{"compound": "clean InP(110) surface after uptake of 10.9 Cl atoms/nm²", "system": "surface area of 1.47 nm² per cell", "method": "rev-vdW-DF2//r²SCAN+rVV10", "remark": "a rebuilt layer, which a real surface needn't reach; r2SCAN+rVV10 missed its lab check on level shifts", "shift of the vacuum level from the unmodified surface (against the potential deep in the slab) [eV]": 1.21}
{"compound": "(0001)-oriented α-Al2O3 with a hydroxylated surface, 15.3 bridge-bonded OH per nm²", "system": "reaction O-H* + Fe(iPr-amd)2 → O-Fe(iPr-amd)* + HiPr-amd (first ligand exchange; iPr-amd = N,N'-diisopropylacetamidinato), A = 1.37 nm² per surface cell", "method": "r²SCAN+rVV10", "remark": "crowded by its periodic images", "zero-point correction to the activation barrier (from the adsorbed state) [eV]": -0.11, "zero-point correction to the transition-state energy (relative to the separated reactants) [eV]": -0.12}
{"compound": "reaction Rh(C2H4)2(acac)* → Rh(CH3C(O)CHC(CH2)O)(C2H4)2* + H* on Rh(111) precovered with 7.6 CO per nm²", "system": "1.57 nm² cell, acac: acetylacetonate", "method": "optB88-vdW//rev-vdW-DF2", "remark": "the same calculation in rev-vdW-DF2 missed its lab check on clean surfaces' barriers; any barrier to entering the layer is left out", "energy of the transition state relative to the gas-phase reactant [eV]": -1.15}
{"compound": "gaseous RuCpMe", "system": "name: (cyclopentadienyl)(methyl)ruthenium", "method": "G0W0@ωB97X-D3(BJ)//ωB97X-D3(BJ)", "remark": "not checked against measurements", "binding energy of occupied level 7 (counted from the highest, with levels of like energy grouped) [eV]": 13.1, "binding energy of occupied level 8 (counted from the highest, with levels of like energy grouped) [eV]": 13.3, "binding energy of occupied level 9 (counted from the highest, with levels of like energy grouped) [eV]": 14.3, "binding energy of occupied level 10 (counted from the highest, with levels of like energy grouped) [eV]": 17.8, "binding energy of occupied level 11 (counted from the highest, with levels of like energy grouped) [eV]": 18.2, "binding energy of occupied level 12 (counted from the highest, with levels of like energy grouped) [eV]": 20.7}
{"compound": "hexagonal CSi", "space_group": "P6_3mc, no. 186", "system": "mode I cleavage on (0001), wurtzite, cleavage between layers spaced by 1.90 Å, complementary Si- and C-terminated faces", "method": "r²SCAN", "remark": "may depend on the slab's thickness", "largest atomic magnetic moment (rigidly separated, far apart) [μB]": 0.44}
{"compound": "H3O⁺-assisted hydrolysis of NbO(OH)2–ONbO(OH)2 (a cluster mimicking Nb2O5) at the Nb–O bond in water", "system": "hydrolysis in 1 M etchant with 3 extra explicit solvent waters", "method": "ωB97M-V/SMD//B3LYP-D4", "remark": "this method missed its lab check; the metal has fewer neighbors than in many solids, so may react far more easily than its film; the metal may hold too few waters; ωB97M-V's barriers on metals are below measured ones; forms with a further bridge, which can be much lower, were left out", "gas-phase electronic part of the Gibbs energy barrier at 25 °C [kJ/mol]": -25.6, "continuum solvation part of the Gibbs energy barrier at 25 °C [kJ/mol]": 65.6, "zero-point part of the Gibbs energy barrier at 25 °C [kJ/mol]": -10.1, "thermal enthalpy part of the Gibbs energy barrier at 25 °C [kJ/mol]": -0.9, "entropic (-TΔS) part of the Gibbs energy barrier at 25 °C [kJ/mol]": 0.9}
{"compound": "Si(110), with one H on each top Si atom", "system": "etch step (*Si)(*SiH)Si(OH)2 + H2O(g) → (*SiH)Si(OH)3 + *SiH (H2O breaking the Si-Si back bond; once the site has reacted with 1 H2O), 1.25 nm² cell", "method": "rev-vdW-DF2//r²SCAN+rVV10", "remark": "r2SCAN+rVV10 missed its lab check on barriers", "activation barrier (from the adsorbed state) [eV]": 1.10, "transition-state energy (relative to the separated reactants) [eV]": 0.62, "reverse barrier [eV]": 2.06, "overall barrier (largest rise from any state to a later one) [eV]": 1.10}
{"compound": "H interstitial adjacent to the In-terminated InP(001)/Al2O3 interface", "system": "1.5 Å into the InP from interface 2, the lower cation-terminated (001) face of InP against Al2O3, bonded to 1 P at charge +1, bonded to 2 In at charge -1", "method": "HSE06", "remark": "one site in one model; one charge is only metastable; this method missed its lab check", "transition level above valence band of amorphous Al2O3 (+1/-1) [eV]": 2.96, "transition level below conduction band of amorphous Al2O3 (+1/-1) [eV]": 2.48, "transition level above valence band of InP (0/-1) [eV]": 1.55, "transition level below conduction band of InP (0/-1) [eV]": -0.23, "transition level above valence band of amorphous Al2O3 (0/-1) [eV]": 2.85, "transition level below conduction band of amorphous Al2O3 (0/-1) [eV]": 2.59}
{"compound": "(2×1) Ge(100) with H on every dimer atom, one each, after 0.8 nm⁻² of the H is displaced by Br", "system": "reaction H(surface) + HBr(g) → Br(surface) + H2(g), surface area of 1.28 nm² per cell", "method": "RPBE//r²SCAN+rVV10", "remark": "r2SCAN+rVV10 missed its lab check on metals", "mean reaction energy (from zero up to this coverage) [eV]": -0.73}
{"compound": "gaseous Co(OH)", "system": "name: hydroxocobalt", "method": "G0W0@ωB97X-D3(BJ)//ωB97X-D3(BJ)", "remark": "not checked against measurements; spin-contaminated", "binding energy of occupied level 7 (counted from the highest, with levels of like energy grouped) [eV]": 10.7, "binding energy of occupied level 8 (counted from the highest, with levels of like energy grouped) [eV]": 11.0, "binding energy of occupied level 9 (counted from the highest, with levels of like energy grouped) [eV]": 11.3, "binding energy of occupied level 10 (counted from the highest, with levels of like energy grouped) [eV]": 11.5, "binding energy of occupied level 11 (counted from the highest, with levels of like energy grouped) [eV]": 12.3, "binding energy of occupied level 12 (counted from the highest, with levels of like energy grouped) [eV]": 12.4}
{"compound": "bare rutile SnO2(110)", "system": "Mo atom (in F5Mo; bonded to 5 F, and to O of the surface) of reacted MoF6 (split into F5Mo (on O and Sn) and F (on Sn)), coverage 0.78 per nm²", "method": "r²SCAN ΔSCF on r²SCAN+rVV10 geometries", "remark": "its lab check passed, but had no case like this; its calibration, in a metal, may not carry over; other products may be lower; less sure, as electrons probably drifted into a level that the hole pulls down; functionals disagree widely; less sure for a transition metal in a compound", "core-level Mo 3d5/2 binding energy (from the vacuum level of the adsorbate-free surface, calibrated to one measured line) [eV]": 240.63}
{"compound": "the gas-phase oxidative addition Ir(CH2CHCH2)(CO)3 + N2H4 → Ir(CH2CHCH2)(NH2)2(CO)3", "method": "transition-state theory with Eckart tunneling on PBE0-D3(BJ)//ωB97X-D3(BJ)", "remark": "the same calculation in ωB97M-V missed its lab check on rates; may be far slower at low pressure", "log10 of the rate constant in cm³ molecule⁻¹ s⁻¹ (100 °C, high-pressure limit)": -48.0, "log10 of the rate constant in cm³ molecule⁻¹ s⁻¹ (200 °C, high-pressure limit)": -40.6, "log10 of the rate constant in cm³ molecule⁻¹ s⁻¹ (300 °C, high-pressure limit)": -35.7, "log10 of the rate constant in cm³ molecule⁻¹ s⁻¹ (400 °C, high-pressure limit)": -32.2}
{"compound": "pristine Al(111) slab", "system": "band of the C-O stretch of CO bonded to Al (mixed with the C-O stretch of CO bonded to Ru; one mode per cell) at the reacting site after the step Ru(dmbd)(CO)3 → Ru(dmbd)(CO)2* + CO* (dmbd = 2,3-dimethylbutadiene), in-plane cell area of 1.1 nm²", "method": "rev-vdW-DF2", "remark": "not checked against measurements; the product may have lower forms", "infrared intensity (per cell, field normal to the surface) [km/mol]": 15}
{"compound": "hexagonal La2O3", "space_group": "P-3m1", "system": "Al on La's site next to a vacancy of O, charge +1, at a 6-fold site of O, C1 but nearly Cs symmetry, local vibrational mode: the highest of 4", "method": "r²SCAN", "share of the mode's kinetic energy (on the defect's Al)": 0.43, "share of the mode's kinetic energy (on an O 1.80 Å from the defect's Al, the higher in share of 2 such)": 0.34, "share of the mode's kinetic energy (on an O 1.80 Å from the defect's Al, the lower in share of 2 such)": 0.17, "angle of the motion from the c axis (for the defect's Al) [degrees]": 85}
{"compound": "Ge GB diffusion in fcc Cu (along the Σ3(111)[1-10] STGB)", "method": "PBEsol", "remark": "the same calculation in r2SCAN missed its lab check", "activation energy including any defect formation (along [1-10]) [eV]": 1.88, "activation energy including any defect formation (along [11-2]) [eV]": 1.88, "activation energy in the easiest direction minus the bulk's [eV]": 0.01, "activation energy in the easiest direction minus the bulk's, plus the segregation energy [eV]": -0.01}
{"compound": "first saddle point on the aqueous pathway for Si-Si bond cleavage in Si(SiH3)(OH)2-SiH3 (Si cluster model) by HF2⁻", "system": "no further explicit waters, etchant at 1 mol/L, associative path; at this point: Si-F forms", "method": "B3LYP-D4/C-PCM", "Si-Si distance (bond to the leaving group) [Å]": 2.356, "magnitude of the imaginary frequency [cm-1]": 63, "Si-F distance (forming bond) [Å]": 2.016, "angle between the forming bond and the bond to the leaving group [degrees]": 80}